Calculated properties

DFT-r2SCAN gives PtPdP (No. 62) an interband ε2 (3 eV) of 15 and an interband ε2 (5 eV) of 9.1.